According to rVV10, SbBN2 (C2/m, No. 12) (+1.2% biaxial strain parallel to (100)) has an energy relative to the unstrained cell of 4.564 meV/atom and a mean in-plane stress, positive in tension of 4.259 GPa.

According to PBEsol, Ga3P2Sb (I-4m2, No. 119) (-3% biaxial strain parallel to (110)) has an energy relative to the unstrained cell of 16.17 meV/atom and a mean in-plane stress, positive in tension of -3.888 GPa.

According to PBEsol, ScIn2YN4 (P3m1) (+3% biaxial strain in the (11-20) plane, other dimensions held) has an energy relative to the unstrained cell of 20.98 meV/atom and a mean in-plane stress, positive in tension of 7.163 GPa.

According to PET-OMAD-S+D3(BJ) (machine-learned potential), trigonal Te (+1.2% biaxial strain parallel to (0001)) (remark: doubtful: it relaxed to a cell whose proportions differ from the given one's by over 8%) has an energy relative to the unstrained cell of 0.003 meV/atom and a mean in-plane stress, positive in tension of -0.007 GPa.

According to PBEsol, SnZnCdO4 (Pmma, No. 51) (uniaxial strain ∥ [001]: +3%, transverse dimensions constant) (remark: doubtful) has an energy relative to the unstrained cell of 6.356 meV/atom.

At the PET-OMAD-S (machine-learned potential) level, Cs6OBr4 (R-3c, No. 167) (ε_biax = -2.25% in the (10-10) plane, all other strains zero) shows an energy relative to the unstrained cell of 4.121 meV/atom and a mean in-plane stress, positive in tension of -0.745 GPa.

At the SevenNet-0 (machine-learned potential) level, ordered Hg0.5Zn0.5Se (P3m1, No. 156) (+1.6% biaxial strain parallel to (0001)) shows an energy relative to the unstrained cell of 3.312 meV/atom and a mean in-plane stress, positive in tension of 1.204 GPa.

According to LDA, CdHg2Te3 (C2, No. 5) (-1.2% biaxial strain parallel to (001)) has an energy relative to the unstrained cell of 1.272 meV/atom and a mean in-plane stress, positive in tension of -0.592 GPa.

According to PET-OMat-S (machine-learned potential), PtIn2 (Fm-3m) (-1% biaxial strain in the (001) plane) has an energy relative to the unstrained cell of 1.365 meV/atom and a mean in-plane stress, positive in tension of -0.968 GPa.

According to EAM (force field), Mo3W2Ta2 (C2/m, No. 12) (-2.4% biaxial strain parallel to (001)) has an energy relative to the unstrained cell of 26.28 meV/atom and a mean in-plane stress, positive in tension of -10.87 GPa.

At the r2SCAN level, AlIrRuTi (P4mm, No. 99) (uniaxial strain ∥ [001]: +3%, transverse dimensions constant) (remark: doubtful) shows an energy relative to the unstrained cell of 15.70 meV/atom.

According to GFN1-xTB (tight binding), zinc-blende GaP (F-43m, No. 216) (+2.4% biaxial strain parallel to (001)) has an energy relative to the unstrained cell of 8.146 meV/atom and a mean in-plane stress, positive in tension of 2.379 GPa.